compound, space group, system, method, remark, result
RuOF3 + GeH3F abstraction channel of the gas-phase RuOF4 + GeH3 reaction, -, -, ωB97M-V//ωB97X-D3(BJ), this method missed its lab check on transition metals' reaction enthalpies, molar reaction enthalpy Δ_rH at T = 298 K -258.9 kJ/mol; ΔG_r at 1 bar and 100 °C -271.9 kJ/mol; ΔG_r at 1 bar and 200 °C -275.2 kJ/mol; ΔG_r at 1 bar and 300 °C -278.3 kJ/mol; ΔG_r at 1 bar and 400 °C -281.4 kJ/mol
a 2-atom Rh cluster on α-cristobalite SiO2(101) with 4.9 NH2 per nm², -, unreacted with the surface, r2SCAN+rVV10, "this method missed its lab check; may include a change of the surface itself; an atom lies within the surface; the surface is metastable, as it has a lower form", E(heaped or upright) − E(flat-lying) 0.86 eV
"rearranged form of amorphous HfO2 with F, then modified (added HF: 1.7 per nm²)", -, "recoil ejection of H2O from the surface, kick along the outward normal to the group H2O as a whole, which has 1 O-Hf bond to the surface and whose O lies 0.58 Å below the highest atom, 1.19 nm² cell at 0 K", RPBE on r2SCAN geometries, not checked against measurements; a learned potential made the glass, energy to remove a neutral H2O fragment to infinity without any relaxation 1.12 eV
Si2N2O, Cmc21, "F on O's site, net spin 1 μB at charge 0 and 0 μB at charge -1, in a metastable form at charge -1", r2SCAN, "one charge is never the lowest (negative U); such barriers missed their lab check, and real ones can be far lower", "classical e⁻ capture barrier (CCD curve crossing, q_initial = 0) 0.01 eV; Marcus-theory energy barrier to electron capture, initial charge 0 0.01 eV; classical hole-capture energy barrier from the crossing of the configuration-coordinate curves, initial charge -1 1.58 eV; nonradiative hole capture barrier in the Marcus approximation, charge state -1 before capture 1.22 eV"
"C replacing Si at the CoSi2(111)/w-AlN(000-1) coincidence interface (Si-terminated CoSi2, N-terminated AlN)", -, "1.10 nm² of interface per solute atom, surface cell ratio 9:13, relative rotation 13.9°, residual AlN strain 0.7% / 0.7%", r2SCAN, "not checked against measurements; an idealized interface, with no sites tried inside the AlN; may depend strongly on the coverage; the conductor would break within itself first; includes a transfer of charge that parted faces wouldn't have", solute energy on the AlN fracture surface minus that on a substitutional site in bulk CoSi2 -2.97 eV
the aqueous cleavage of the Y-O bond of Y(OH)2(H2O)-OSi(OH)3 (a cluster model of a silicate of Y) by F⁻, -, "3 further explicit waters, etchant at 1 mol/L, a path on which the metal first binds the new group", LC-ωPBE-D3(BJ)/SMD//B3LYP-D4, "this method missed its lab check; the metal has fewer neighbors than in many solids, so may react far more easily than its film; the metal may hold too few waters; ωB97M-V's barriers on metals are below measured ones; forms with a further bridge, which can be much lower, were left out", log10(k_Eyring/s⁻¹) per bond at 25 °C with 1 mol/L etchant 6.9
reaction Rh(acac)(cod)* → Rh(acac)* + cod* on Rh(111) precovered with 5.1 O per nm², -, "1.57 nm² cell, acac: acetylacetonate, cod: 1,5-cyclooctadiene", rev-vdW-DF2, "this method missed its lab check on clean surfaces' barriers; the barrier may be far too high, as the path may not begin at the reactant's lowest pose; any barrier to entering the layer is left out; only an estimate, as no saddle converged", transition-state energy relative to the gas-phase reactant 0.13 eV
hydroxyl-terminated α-Al2O3(0001) (15.3 μ-OH/nm²), -, "band of the symmetric Si-C stretch of CH3 bonded to Si (one mode per cell) at the reacting site after the step O-H* + O-SiMe2(NMe2)* → (O)2SiMe2* + HNMe2 (earlier: SiMe2(NMe2)2 binds at O-H and loses NMe2 as HNMe2), 1.4 nm² supercell", rev-vdW-DF2, the product may have lower forms, mean bond distance of the stretching bonds 1.890 Å
O-vacancy–2H complex near the interface of a HfO2/SiO2 bilayer on Si0.75Ge0.25(001) strained to Si, -, "in a-SiO2, 2.8 Å from Si0.75Ge0.25/SiO2 interface 1 at the top Si0.75Ge0.25(001) surface", r2SCAN, one site in one model; shallow levels aren't counted, defect charge q stable over the whole Si0.75Ge0.25 bandgap 0.00 e
amorphous In-Ga mixed oxide with a molar In-to-Ga ratio of 1:1, -, "Ga atom (bonded to 5 O at 1.90 to 2.04 Å), undefected host, quenched structure no. 5", r2SCAN with semicore states, such values missed their lab check; a learned potential made the glass, quadrupole interaction constant C_Q of the ⁷¹Ga nucleus 16.0 MHz
"Si(100)-(2×1), with one H on each dimer atom", -, "band of the antisymmetric deformation of CH3 bonded to C (2 modes per cell) at the reacting site after the step Si-H* + Ru(EtCp)(dmpd) → Si-Ru(EtCp)* + Hdmpd (dmpd = 2,4-dimethylpentadienyl), 1.2 nm² cell", PBEsol, the product may have lower forms, intensity-weighted band center in the harmonic approximation 1412 cm^-1
dissociation of adsorbed CH3C(CH)NH2 into adsorbed CH3C(C)NH2 and H on Pt(111), -, -, harmonic transition-state theory on rev-vdW-DF2, this method missed its lab check on barriers, "log10(k_f/s⁻¹) at 200 °C 10.4; log10(k_f/s⁻¹) at 300 °C 11.2; log10(k_f/s⁻¹) at 400 °C 11.7; log10(k_rev/s⁻¹) at 300 °C, per site at unit coverages 5.0"
NO adsorbate on Ir(111) predosed with 1.9 hfac per square nanometre, -, "1.61 nm² cell, hfac: hexafluoroacetylacetonate", rev-vdW-DF2, -, minimum adsorbate–surface N–Ir distance 2.07 Å; length of the N–O bond in the adsorbed state 1.21 Å
gallium nitride, "P63mc, hexagonal", "ordered alloy with Al on 1 of 8 Ga sites, wurtzite phase, neutral Ga7AlN8 cell with P3m1 symmetry, under uniaxial tensile stress in the [0001] direction", PBEsol, -, Cauchy stress at 1% tensile strain 3.44 GPa; Cauchy stress at 2.5% tensile strain 8.58 GPa; Cauchy stress at 5% tensile strain 16.8 GPa; Cauchy stress at 7.5% tensile strain 24.1 GPa; Cauchy stress at 10% tensile strain 30.0 GPa; Cauchy stress at 12.5% tensile strain 33.9 GPa
single Os adatom on unpassivated Ti-terminated TiN(111), -, -, transition-state theory on rev-vdW-DF2, the same calculation in r2SCAN+rVV10 missed its lab check on barriers; the program warned about an electronic state, single-path hopping rate in the most favorable direction at 25 °C 6.2e+06 s⁻¹; single-path hopping rate in the most favorable direction at 100 °C 7.7e+07 s⁻¹; single-path hopping rate in the most favorable direction at 250 °C 1.4e+09 s⁻¹; single-path hopping rate in the most favorable direction at 400 °C 6.7e+09 s⁻¹
Y2Si2O7 in the amorphous state, -, "one N2 molecule, at one cell's bottleneck, in a ring of 3 Y, 2 Si and 5 O atoms, centred 1.74 Å from the nearest atom of the undisturbed glass, closest contact N to O 2.27 Å", r2SCAN+rVV10, not checked against measurements; a learned potential made the glass; bonds of the glass change; a lower path may be missing, "bottleneck energy of the easiest permeation path through the glass, relative to the permeant in vacuum 2.68 eV; E_TS − E_min for diffusion (TS: highest point of the easiest path through the glass, min: lowest-energy site) 2.41 eV; ZPE correction to the permeation barrier 0.07 eV"
pristine GaAs(110) surface, -, "reaction Ti(NMe2)4 → Ti(NMe2)3* + NMe2* (dissociative adsorption), surface cell area 1.35 nm²", rev-vdW-DF2//r2SCAN+rVV10, not checked against measurements, adsorption energy before reaction (negative if bound) -1.06 eV; E(product) − E(separated reactants) -0.88 eV
bare C54-TiSi2(001), -, "surface Si atom (bonded to 2 Si and 4 Ti, and to C of the adsorbate; 0.1 Å above the adsorbate-free surface's top heavy atom) beside intact adsorbed CF3, coverage 0.64 per nm²", r2SCAN on r2SCAN+rVV10 geometries, "the thin slab distorts; the surface is metastable, as it has a lower form", "Si Bader charge (ground state) 0.06 e; final-state partial charge on Si from Bader analysis, including the charge of the core hole -0.56 e"
the reactant complex of the gas-phase ligand exchange WO(CH3)F3 + Al(CH3)3 → WO(CH3)2F2 + Al(CH3)2F, -, singlet, ωB97X-D3(BJ), -, r(W–F) of the scissile bond 1.85 Å; tungsten-fluorine bond order from Mayer analysis for the bond that the reaction breaks 1.01; r(Al–C) of the scissile bond 1.98 Å; aluminum-carbon bond order from Mayer analysis for the bond that the reaction breaks 1.01; d(W–C) for the bond formed by the reaction 3.40 Å; Mayer bond order (MBO) of the W–C bond created during the reaction 0.08
N-for-O substitution in amorphous In-Zn oxide with 1 In to every 1 Zn, -, -, DD-PBE0, "a learned potential made the glass; not checked against measurements, and a related check on crystals missed; the sites that gave a value needn't be typical", "site-to-site spread (1σ) in the reaction energy of filling V_O from ½N2 (empty q = 0, filled q = -1, E_F at the CBM) 0.36 eV"
"grain-boundary Ni in fcc Cu (Σ9 asymmetric tilt, planes (111)/(-1-15), axis [1-10])", -, one impurity atom per 1.00 nm², RPBE, only its sign in r2SCAN was checked against measurements, "Rice-Wang ΔW_sep per solute, most favorable free-surface site on either side of the fracture (< 0 embrittling) 0.00 eV"
cubic aluminum antimonide, "F-43m, cubic", "(111)[11-2] shear loading, all other σ_ij = 0", r2SCAN, -, shear stress (true) at 21% applied shear strain 3.81 GPa; shear stress (true) at 24.5% applied shear strain 4.11 GPa; shear stress (true) at 28% applied shear strain 4.27 GPa; shear stress (true) at 31.5% applied shear strain 4.36 GPa; shear stress (true) at 35% applied shear strain 4.39 GPa; shear stress (true) at 38.5% applied shear strain 4.37 GPa
cubic aluminum arsenide, "F-43m, cubic", "(111) biaxial tension, equal in-plane strains, zero out-of-plane normal stress", r2SCAN, -, strain energy at 0.8% biaxial strain 1.6 meV per atom; strain energy at 2% biaxial strain 9.6 meV per atom; strain energy at 4% biaxial strain 36.6 meV per atom; strain energy at 6% biaxial strain 78.9 meV per atom; strain energy at 8% biaxial strain 134.0 meV per atom; strain energy at 10% biaxial strain 199.7 meV per atom
tetragonal titanium dioxide, "I41/amd, tetragonal", "anatase, [110] tension, other stress components zero", r2SCAN, past the first instability in r2SCAN, elastic strain energy per atom under a tensile strain of 37.5% 678.0 meV per atom; elastic strain energy per atom under a tensile strain of 40% 747.8 meV per atom; elastic strain energy per atom under a tensile strain of 42.5% 817.7 meV per atom; elastic strain energy per atom under a tensile strain of 45% 887.3 meV per atom; elastic strain energy per atom under a tensile strain of 47.5% 956.3 meV per atom; elastic strain energy per atom under a tensile strain of 50% 1024.3 meV per atom